First-principles data

At the r2SCAN+rVV10 level, cubic gold(110) on a trigonal silica(01-11) substrate shows a shortest nearest-neighbor distance across the interface of 2.12 Å.
At the r2SCAN+rVV10 with HSE06 band edges level, the cubic potassium chloride (100)/cubic cesium fluoride (100) interface, coincidence cell 2 shows a barrier height for holes going from the film to the substrate of 0.306 eV and a barrier height for electrons going from the substrate to the film of -0.446 eV.
According to r2SCAN with HSE06 band edges, Ir<sub>3</sub>Mg on a-SiO<sub>2</sub> (remark: a learned potential made the glass; doubtful) has a p-type Schottky barrier of 5.28 eV.
According to HSE06 + SOC, GaSb/In0.0625Al0.9375As on In0.555Ga0.445As(001) has a barrier height for electrons going from the first layer to the second layer of -0.245 eV, a barrier height for holes going from the first layer to the second layer of 1.24 eV, a calculated band gap of the first layer of 0.653 eV and a calculated band gap of the second layer of 1.65 eV.
According to r2SCAN+rVV10 with HSE06 band edges, P-31m Li2ZrF6(10-10) on R-3c AlF3(11-20), fit 3 has a barrier height for holes going from the film to the substrate of 0.535 eV and a barrier height for electrons going from the substrate to the film of -1.23 eV.
At the r2SCAN+rVV10 level, hexagonal magnesium diboride (10-11) on a rhombohedral bismuth ferrite (11-20) substrate shows a shortest nearest-neighbor distance across the interface of 1.41 Å and an interface dipole Δ of -0.606 eV.
At the r2SCAN+rVV10 with HSE06 band edges level, Pnma Co2Si(001) on Fm-3m K2Te(111) (remark: this method failed a lab check: a barrier's change between two metals on one substrate) shows an n-type Schottky barrier of 0.580 eV and a p-type Schottky barrier of 2.20 eV.
According to r2SCAN+rVV10, hexagonal carbon(0001) on a trigonal magnesium iodide (0001) substrate (remark: this method failed a lab check: work of separation) has a work of separation W<sub>sep</sub> of 0.284 J m-2.
At the r2SCAN+rVV10 with HSE06 band edges level, tetragonal Ga<sub>2</sub>AsP(100) [zincblende (110)] contacted by cubic PrCd(110) (remark: this method failed a lab check: a barrier's change between two metals on one substrate; 4f levels left out) shows an n-type Schottky barrier of 0.829 eV and a p-type Schottky barrier of 0.931 eV.
According to DFT-r2SCAN, NaSi<sub>5</sub>N<sub>7</sub> (space group P6<sub>3</sub>mc) has a modulus of rigidity (G) of 152 GPa and an elastic modulus of 374 GPa.
According to r2SCAN+rVV10, cubic sodium fluoride (100) on a trigonal boron oxide (01-11) substrate has a work of separation W<sub>sep</sub> of 0.428 J m-2, a shortest nearest-neighbor distance across the interface of 1.48 Å and an interface dipole Δ of -0.977 eV.
According to r2SCAN+rVV10, bismuth(0001) deposited on TaN-terminated ditantalum nitride (10−11) (ε-Fe2N structure) has a work of separation W<sub>sep</sub> of 1.36 J m-2, a work of adhesion W<sub>ad</sub> (at most 2γ_metal) of 0.622 J m-2, a wetting angle of 0 degrees and an interfacial distance of 1.96 Å.
According to r2SCAN+rVV10, orthorhombic zinc germanium nitride (100) on a rhombohedral magnesium cyanamide (01-12) substrate has a work of separation W<sub>sep</sub> of 1.58 J m-2, a shortest nearest-neighbor distance across the interface of 1.96 Å and an interface dipole Δ of 0.996 eV.
At the r2SCAN with HSE06 band edges level, TiAl on BP(001) (remark: this method failed a lab check: a barrier's change between two contacts on one III–V crystal; this method failed a lab check: a barrier's change between two nitrides or other such compounds on Si or Ge) shows an n-type Schottky barrier of 0.912 eV and a p-type Schottky barrier of 1.04 eV.
At the r2SCAN+rVV10 with HSE06 band edges level, P-3m1 HfS2(0001) on I-42d AgAlS2(110) shows a barrier height for holes going from the film to the substrate of 0.0142 eV and a barrier height for electrons going from the substrate to the film of -1.33 eV.
At the r2SCAN+rVV10 level, P21/c MoO2(010) on Pcca BiGaO3(010) (remark: this method failed a lab check: work of separation) shows a work of separation W<sub>sep</sub> of 0.192 J m-2.
At the DFT-r2SCAN level, a (1 0 1) slab of V<sub>5</sub>B<sub>6</sub> (space group Cmmm) shows a surface energy σ of 3.4 J m-2.
According to DFT-r2SCAN, Th<sub>2</sub>La<sub>2</sub>O<sub>7</sub> (space group R-3m) has a B<sub>0</sub> of 150 GPa.
At the r2SCAN+rVV10 level, cubic barium fluoride (110) on a hexagonal lithium peroxide (11-20) substrate shows a work of separation W<sub>sep</sub> of 1.06 J m-2, a shortest nearest-neighbor distance across the interface of 1.83 Å and an interface dipole Δ of -1.25 eV.
At the DFT-r2SCAN level, Co<sub>4</sub>Mn<sub>5</sub>B<sub>2</sub> (space group I4<sub>1</sub>/amd) shows a net magnetic moment μ of 1.8 μ_B/atom.
At the r2SCAN+rVV10 level, cubic magnesium oxide (100) on a hexagonal SrAgP(10-10) substrate shows a work of separation W<sub>sep</sub> of 0.487 J m-2, a shortest nearest-neighbor distance across the interface of 2.35 Å and an interface dipole Δ of -0.702 eV.
According to r2SCAN+rVV10, rhodium(111) deposited on yttrium orthoaluminate (001) (orthorhombic perovskite structure) has an interfacial distance of 1.95 Å.
According to r2SCAN+rVV10 with HSE06 band edges, tetragonal zinc fluoride (110) contacted by cubic VTc(110) (remark: this method failed a lab check: a barrier's change between two metals on one substrate) has an n-type Schottky barrier of 1.31 eV and a p-type Schottky barrier of 4.85 eV.
At the DFT-r2SCAN level, Ta<sub>4</sub>CuNa<sub>7</sub>Sb<sub>4</sub>O<sub>24</sub> (space group P-4) shows a mean atomic volume of 11 A^3/atom.